| Compound | Space group | System | Method | Remark | Result |
|---|---|---|---|---|---|
| AgYO | #129 | - | GGA-PBEsol | without LO-TO splitting | ω_max(Γ) 544 cm⁻¹ |
| MgBa2Se2Cl2 | #139 | in the Ba2MgS2Cl2 lattice | BLYP | - | lowest zone-center optical phonon frequency (negative if imaginary) -74.63 cm⁻¹; mean clamped-ion dielectric constant 4.215; isotropically averaged refractive index n(λ → ∞) 2.053; linear birefringence (e-ray index minus o-ray index) -0.111 |
| Zn2Cd2Se3Te | #8 | - | Stillinger-Weber (force field) | - | lowest zone-center optical phonon frequency (negative if imaginary) 70.98 cm⁻¹ |
| B2Al4P5As | #156 | (0001) in-plane biaxial strain of -0.75% | AM05 | - | mean atomic volume 17.6 Å3/atom |
| CoSc6O12 | #148 | - | PBEsol+SOC | - | magnetic moment per atom 0.16 μ_B/atom |
| Mn2CoZn | P4mm | at 2.5 GPa | r2SCAN meta-GGA | - | unit-cell edge length a 2.980 Å; unit-cell parameter c 5.895 Å; ρ 7.427 g/cm3; average distance from each atom to its closest neighbor 2.511 Å; shortest Co–neighbor distance in the first coordination shell 2.448 Å; maximum first-shell bond length around cobalt 2.980 Å |
| RbCsTeSe | #156 | - | GGA-PBEsol | - | average electron effective mass 0.27 m0 |
| Zn4CdS4Te | #160 | - | DFT-LDA | doubtful: it includes the strain energy of another functional's geometry | E_form -0.68 eV per atom |